{"formula": "P4mm BaTiO₃(001) ferroelectric capacitor with SrO-terminated SrRuO₃(001) top and bottom electrodes in short circuit", "case": "monodomain ferroelectric of 13 cation planes with TiO₂ terminations, cubic-perovskite-type SrRuO₃ epitaxially strained to it, atomically sharp interfaces", "xc": "r²SCAN+rVV10", "remark": "this method missed its lab check; includes any change in the interface's bonding", "change in the electron barrier on polarization switching (pointing away from the electrode minus toward it) [eV]": 0.54, "change in the electron barrier on polarization switching (pointing away from the electrode minus toward it, scaled to a thick film) [eV]": 1.21, "effective screening length [Å]": 0.156}
{"formula": "short-circuited Mo(110)/wurtzite Al₀.₇₅Sc₀.₂₅N(0001)/Mo(110) capacitor", "case": "8-cation-layer monodomain film, minority cations ordered in zigzag chains, sharp interfaces, bcc Mo electrodes strained to the film lattice", "xc": "PBEsol on r²SCAN+rVV10 geometries", "remark": "the same calculation in r2SCAN+rVV10 missed its lab check; the electrode is strained by up to 6.3%; includes any change in the interface's bonding", "change in the electron barrier on polarization switching (pointing away from the electrode minus toward it) [eV]": -0.74}
{"formula": "(001)-oriented polar orthorhombic Hf₀.₅Zr₀.₅O₂ (space group Pca2_1) between short-circuited titanium-terminated TiN(111) electrodes", "case": "8 cation planes thick, ordered alloy, rock-salt TiN strained to fit the film, abrupt single-domain model, polarization counted from cubic fluorite, with 1/2 N added for each outermost cation at its top interface, at the top electrode", "xc": "TASK on r²SCAN+rVV10 geometries", "remark": "the same calculation in r2SCAN+rVV10 missed its lab check; a band edge is near the Fermi level in r2SCAN+rVV10, so carriers may spill into the film; includes any change in the interface's bonding", "change in the electron barrier on polarization switching (pointing away from the electrode minus toward it) [eV]": 1.08}
{"formula": "a shorted capacitor of polar (Pca21) Hf0.5Zr0.5O2 (001) between Mo(110) electrodes", "case": "8 cation planes thick, ordered alloy, bcc Mo strained to fit the film, abrupt single-domain model, polarization counted from cubic fluorite, with 1/2 O added and 1/2 H added for each outermost cation at its top interface, at the bottom electrode", "xc": "TASK on r²SCAN+rVV10 geometries", "remark": "the same calculation in r2SCAN+rVV10 missed its lab check; includes any change in the interface's bonding", "change in the electron barrier on polarization switching (pointing away from the electrode minus toward it) [eV]": 0.19}
{"formula": "P4mm PbTiO₃(001) ferroelectric capacitor with RuO₂-terminated SrRuO₃(001) top and bottom electrodes in short circuit", "case": "monodomain ferroelectric of 25 cation planes with PbO terminations, cubic-perovskite-type SrRuO₃ epitaxially strained to it, atomically sharp interfaces", "xc": "TASK on r²SCAN+rVV10 geometries", "remark": "the same calculation in r2SCAN+rVV10 missed its lab check; carriers spilled into the film in r2SCAN+rVV10, so barriers and fields reflect a pinned band edge, not the interface; includes any change in the interface's bonding", "change in the electron barrier on polarization switching (pointing away from the electrode minus toward it) [eV]": 1.60}
{"formula": "orthorhombic (Pca2_1) Hf₀.₅Zr₀.₅O₂(111) ferroelectric capacitor with Ru(0001) electrodes at zero bias", "case": "6 cation planes thick, ordered alloy, hcp Ru strained to fit the film, abrupt single-domain model, polarization counted from cubic fluorite, with W in place of all the outermost cations and 1 O added for each outermost cation at its top interface, at the bottom electrode", "xc": "PBEsol on r²SCAN+rVV10 geometries", "remark": "the same calculation in r2SCAN+rVV10 missed its lab check; includes any change in the interface's bonding", "change in the electron barrier on polarization switching (pointing away from the electrode minus toward it) [eV]": -0.20}
{"formula": "short-circuited Pt(111)/wurtzite Al₀.₆₇Sc₀.₃₃N(0001)/Pt(111) capacitor", "case": "8 cation planes thick, ordered alloy with zigzag chains of the rarer cation, fcc Pt strained to fit the film, abrupt single-domain model, with Si in place of all the outermost cations at its top interface, at the top electrode", "xc": "TASK on r²SCAN+rVV10 geometries", "remark": "the same calculation in r2SCAN+rVV10 missed its lab check; an electrode reconstructed; includes any change in the interface's bonding", "change in the electron barrier on polarization switching (pointing away from the electrode minus toward it) [eV]": -0.70}
{"formula": "orthorhombic (Pca2_1) Hf₀.₅Zr₀.₅O₂(001) ferroelectric capacitor with W(110) electrodes at zero bias", "case": "8 cation planes thick, ordered alloy, bcc W strained to fit the film, single domain, polarization counted from cubic fluorite, with Si in place of all the outermost cations at its top interface, at the top electrode", "xc": "r²SCAN+rVV10", "remark": "this method missed its lab check; an interface reacted; includes any change in the interface's bonding", "change in the electron barrier on polarization switching (pointing away from the electrode minus toward it) [eV]": 0.50, "change in the electron barrier on polarization switching (pointing away from the electrode minus toward it, scaled to a thick film) [eV]": 0.50, "effective screening length [Å]": 0.041}
{"formula": "a shorted capacitor of wurtzite AlN (0001) between Pt(111) electrodes", "case": "10 cation planes thick, fcc Pt strained to fit the film, abrupt single-domain model", "xc": "PBEsol with a finer k-mesh on r²SCAN+rVV10 geometries", "remark": "the same calculation in r2SCAN+rVV10 missed its lab check; an electrode reconstructed; includes any change in the interface's bonding", "change in the electron barrier on polarization switching (pointing away from the electrode minus toward it) [eV]": -0.04}
{"formula": "a shorted capacitor of wurtzite AlN (0001) between MoO2-ended SrMoO3(001) electrodes", "case": "8 cation planes thick, cubic perovskite SrMoO3 strained to fit the film, single domain", "xc": "RPBE on r²SCAN+rVV10 geometries", "remark": "the same calculation in r2SCAN+rVV10 missed its lab check; an electrode reconstructed; an interface reacted; sensitive to spin; includes any change in the interface's bonding", "change in the electron barrier on polarization switching (pointing away from the electrode minus toward it) [eV]": 1.23}
{"formula": "(001)-oriented polar orthorhombic Hf₀.₅Zr₀.₅O₂ (space group Pca2_1) between short-circuited tantalum-terminated TaN(111) electrodes", "case": "cation-ordered monodomain film of 8 cation layers, rocksalt TaN electrodes strained to the film lattice, sharp interfaces, P relative to cubic fluorite", "xc": "PBEsol with a finer k-mesh on r²SCAN+rVV10 geometries", "remark": "the same calculation in r2SCAN+rVV10 missed its lab check; an electrode reconstructed; includes any change in the interface's bonding", "change in the electron barrier on polarization switching (pointing away from the electrode minus toward it) [eV]": -0.58}
{"formula": "short-circuited Al(111)/wurtzite Al₀.₆₇Sc₀.₃₃N(0001)/Al(111) capacitor", "case": "8 cation planes thick, ordered alloy with zigzag chains of the rarer cation, fcc Al strained to fit the film, abrupt single-domain model, with 2/3 N added for each outermost cation at its top interface, at the top electrode", "xc": "r²SCAN+rVV10", "remark": "this method missed its lab check; an electrode reconstructed; includes any change in the interface's bonding", "change in the electron barrier on polarization switching (pointing away from the electrode minus toward it) [eV]": -0.01, "change in the electron barrier on polarization switching (pointing away from the electrode minus toward it, scaled to a thick film) [eV]": -0.01, "effective screening length [Å]": -0.001}
{"formula": "MFM capacitor at 0 V (ferroelectric: tetragonal P4mm BaTiO₃ (001), both electrodes: Ir (001))", "case": "16 cation planes thick, ending in TiO2 below and BaO above, fcc Ir strained to fit the film, abrupt single-domain model, at the top electrode", "xc": "r²SCAN+rVV10", "remark": "this method missed its lab check; carriers spilled into the film in r2SCAN+rVV10, so barriers and fields reflect a pinned band edge, not the interface; includes any change in the interface's bonding", "change in the electron barrier on polarization switching (pointing away from the electrode minus toward it) [eV]": -1.06, "change in the electron barrier on polarization switching (pointing away from the electrode minus toward it, scaled to a thick film) [eV]": -1.04, "effective screening length [Å]": -0.134}
{"formula": "(001)-oriented polar orthorhombic Hf₀.₅Zr₀.₅O₂ (space group Pca2_1) between short-circuited nitrogen-terminated NbN(111) electrodes", "case": "cation-ordered monodomain film of 8 cation layers, rocksalt NbN electrodes strained to the film lattice, sharp interfaces, P relative to cubic fluorite", "xc": "LDA on r²SCAN+rVV10 geometries", "remark": "the same calculation in r2SCAN+rVV10 missed its lab check; an electrode reconstructed; includes any change in the interface's bonding", "change in the electron barrier on polarization switching (pointing away from the electrode minus toward it) [eV]": -1.27}
{"formula": "orthorhombic (Pca2_1) Hf₀.₅Zr₀.₅O₂(001) ferroelectric capacitor with Ir(111) electrodes at zero bias", "case": "8 cation planes in the ordered alloy film, lattice mismatch taken up by straining the fcc iridium, sharp-interface monodomain model, polarization relative to the cubic fluorite parent", "xc": "r²SCAN+rVV10", "remark": "this method missed its lab check; the electrode is strained by up to 6.7%; includes any change in the interface's bonding", "change in the electron barrier on polarization switching (pointing away from the electrode minus toward it) [eV]": -0.11, "change in the electron barrier on polarization switching (pointing away from the electrode minus toward it, scaled to a thick film) [eV]": -0.10, "effective screening length [Å]": -0.008}
{"formula": "MFM capacitor at 0 V (ferroelectric: tetragonal P4mm BaTiO₃ (001), both electrodes: Pt (001))", "case": "21 cation planes thick, ending in TiO2, fcc Pt strained to fit the film, abrupt single-domain model", "xc": "r²SCAN+rVV10", "remark": "this method missed its lab check; carriers spilled into the film in r2SCAN+rVV10, so barriers and fields reflect a pinned band edge, not the interface; includes any change in the interface's bonding", "change in the electron barrier on polarization switching (pointing away from the electrode minus toward it) [eV]": 0.61, "change in the electron barrier on polarization switching (pointing away from the electrode minus toward it, scaled to a thick film) [eV]": 0.76, "effective screening length [Å]": 0.098}